First-principles data

Calculations on CsGdI4 (Pbcm) with PBEsol ΔSCF yield a Ce³⁺ Stokes shift of 0.21 eV.